MACE-MPA-0 (machine-learned potential) gives orthorhombic HfSnO4 (hafnium tin oxide) (Pmn2_1) a formation energy of -2.52 eV per atom.
HSE12 gives monoclinic Cs2TeBr3Cl3 (Cm) an incompressibility of 8 GPa.
MACE-MPA-0 (machine-learned potential) predicts that tetragonal BaLuTe2 (barium lutetium telluride) (P4/mmm) has an elastic modulus C44 of 11.09 GPa and a νH of 0.292.
r2SCAN predicts that orthorhombic TiZr2N (titanium zirconium nitride) (Immm) has an atomic volume of 16.9 Å³/atom.
HSE06 predicts that tetragonal Cd2Zn2SeTe3 (P-4m2) has a lattice parameter a of 4.406 Å, a c of 12.54 Å, a volumetric mass density of 5.575 g/cm^3 and a ⟨dNN⟩ of 2.676 Å.
HSE06 predicts that cubic intermetallic Rh2CuV (Fm-3m) has a wavenumber of the lowest-lying optical phonon at the Brillouin zone centre (negative if imaginary) of 184.3 cm-1.
r2SCAN gives tetragonal Ge (P4_32_12) (shear strain of +1.12% between the [110] and [001] directions) a computed min. direct gap of 0.726 eV.
PET-OMAD-S (machine-learned potential) predicts that orthorhombic MgBe3Se3Te (Pmm2) has a wavenumber of the lowest-lying optical phonon at the Brillouin zone centre (negative if imaginary) of 66.61 cm-1.
MACE-MPA-0 (machine-learned potential) gives tetragonal intermetallic HfTa2Ru3 (P4/mmm) (remark: doubtful: the cell is unstable against strain in DFT) an elastic modulus C44 of 49.39 GPa and a νH of 0.457.
LDA predicts that CaZn2AlSi (Imm2) has a computed band gap of 0.00 eV.
HSE06 predicts that orthorhombic Ba2Zn4Bi3P (barium zinc bismuth phosphide) (C222) has a DOS within ~0.4 eV of EF of 0.261 states/eV per atom and a mixing energy relative to BaZn2Bi2 and BaZn2P2 in the I4/mmm structure of 31.12 meV per atom.
PBEsol gives triclinic MgGaAlS3Te (P1) a ⟨ε∞⟩ of 5.930 and a n∞ (orientational average) of 2.435.
r2SCAN+D3(BJ)-ATM predicts that chalcopyrite ZnSiP2 (I-42d) (-3% uniaxial strain along [110]) has a wavenumber of the lowest-lying optical phonon at the Brillouin zone centre (negative if imaginary) of 107.2 cm-1, a ⟨ε∞⟩ of 9.544 and a n∞ (orientational average) of 3.089. Measurements on unstrained ZnSiP2 (I-42d) find an electronic permittivity of 9.68 (along c, 300 K, infrared reflectivity) and a refractive index of 3.31 (at 600 nm, in the basal plane, 300 K).
PBEsol gives cubic Cu6SnWS8 (copper tin tungsten sulfide) (F-43m) a hole effective mass (harmonic mean over directions) of 0.334 m_e, a Voigt–Reuss–Hill shear modulus of 24.99 GPa, a Young's modulus (Voigt–Reuss–Hill average) of 66.65 GPa, an elastic modulus C11 of 89.59 GPa, an elastic modulus C12 of 55.12 GPa and an elastic modulus C44 of 32.06 GPa.
MS0 predicts that Pb3Sn2S3Se2 (R3m) has a formation energy of -0.43 eV per atom.
MACE-MPA-0 (machine-learned potential) gives tetragonal intermetallic Ta2MoNi (P4/mmm) a formation energy of -0.15 eV per atom.